Computed values

fcc In
functional: DFT (PBEsol)
lattice constant a: 4.662 angstrom
theoretical density: 7.524 g/cm³
avg. NN distance rNN: 3.297 angstrom
average distance between In and its 12 nearest neighbours: 3.297 angstrom
experimental value: In (distorted ccp, I4/mmm): density = 7.31 g/cm³

rhombohedral MgZr (R-3m, no. 166)
functional: r2SCAN meta-GGA
lattice constant a: 3.068 angstrom
c: 16.48 angstrom
theoretical density: 4.283 g/cm³
avg. NN distance rNN: 3.068 angstrom
shortest interatomic contact: 3.068 angstrom

GaSc2Al3N6 (Amm2), C substituting for N (site 3 of 6), 16.7% C
functional: DFT (PBEsol)
lattice constant a: 4.322 angstrom
lattice parameter b: 4.276 angstrom
c: 12.71 angstrom
⟨d⟩ from the doped site to its 6 NNs: 2.141 angstrom
change in average atomic volume: 2.114 %

orthorhombic TiNbGeSi3 (C222, no. 21)
functional: DFT (PBEsol)
lattice constant a: 4.820 angstrom
lattice parameter b: 8.654 angstrom
c: 8.332 angstrom
theoretical density: 5.689 g/cm³
avg. NN distance rNN: 2.558 angstrom
average distance between Nb and its 10 nearest neighbours: 2.705 angstrom

orthorhombic Sc5InN6 (Cmmm, no. 65)
functional: DFT (PBEsol)
lattice constant a: 4.504 angstrom
lattice parameter b: 13.53 angstrom
c: 4.504 angstrom

HfSe2, two-dimensional crystal
functional: DFT (PBE)
lattice constant a: 3.770 angstrom
avg. NN distance rNN: 2.688 angstrom
distance between the outermost atomic planes: 3.154 angstrom
average distance between Se and its 3 nearest neighbours: 2.688 angstrom

Cr2F3Cl3, two-dimensional crystal
functional: DFT (PBEsol)
lattice constant a: 5.563 angstrom
distance between the outermost atomic planes: 2.345 angstrom

trigonal In6N5P (P3m1, no. 156), Zn substitutional on In (site 2 of 6), substitution level 1/24
functional: DFT (PBEsol)
lattice constant a: 3.591 angstrom
c: 17.93 angstrom
⟨d⟩ from the doped site to its 4 NNs: 2.084 angstrom
change in average atomic volume: -1.045 %

HfZr2S5Se (P3m1), Bi substituting for Se, 1 in 4
functional: PBE+D3(BJ)
lattice constant a: 3.612 angstrom
c: 17.72 angstrom
⟨d⟩ from the doped site to its 3 NNs: 3.111 angstrom
change in average atomic volume: 0.498 %

MgZn3O4 (Pm), N substituting for O (site 4 of 8), 6.25% N
functional: DFT (PBE)
lattice constant a: 5.664 angstrom
lattice parameter b: 3.288 angstrom
c: 10.59 angstrom
⟨d⟩ from the doped site to its 4 NNs: 1.963 angstrom
change in average atomic volume: -0.119 %

orthorhombic Pt2GeSi (Pmc2_1, no. 26), +1% biaxial strain in the (001) plane, indexed on the ordered cell
functional: DFT (PBEsol)
lattice constant a: 3.688 angstrom
lattice parameter b: 6.091 angstrom
c: 5.609 angstrom

hexagonal Ti5Ga4 (P6_3/mcm, no. 193), Hf substitutional on Ti (14-fold site), 5% Hf doping
functional: DFT (PBEsol)
lattice constant a: 7.799 angstrom
c: 5.355 angstrom
⟨d⟩ from the doped site to its 14 NNs: 2.933 angstrom
change in average atomic volume: 0.973 %

orthorhombic ZrNiSi2 (Pmn2_1, no. 31)
functional: DFT (PBEsol)
lattice constant a: 3.849 angstrom
lattice parameter b: 5.644 angstrom
c: 5.177 angstrom
theoretical density: 6.086 g/cm³
avg. NN distance rNN: 2.443 angstrom
shortest interatomic contact: 2.344 angstrom

tetragonal Al2AsSb (P-4m2, no. 115), Ge substitutional on As, substitution level 1/8
functional: DFT (PBEsol)
lattice constant a: 4.180 angstrom
c: 5.937 angstrom
⟨d⟩ from the doped site to its 4 NNs: 2.472 angstrom
change in average atomic volume: 0.155 %

trigonal La2Pd4CdPb (P-3m1, no. 164)
functional: DFT (PBEsol)
lattice constant a: 4.674 angstrom
c: 9.098 angstrom
theoretical density: 9.868 g/cm³
avg. NN distance rNN: 2.850 angstrom
shortest interatomic contact: 2.796 angstrom

rhombohedral Ge3Si5 (R3m, no. 160), In substitutional on Ge (site 5 of 6), substitution level 1/18
functional: DFT (PBEsol)
lattice constant a: 3.912 angstrom
c: 77.06 angstrom
⟨d⟩ from the doped site to its 4 NNs: 2.552 angstrom
change in average atomic volume: 0.820 %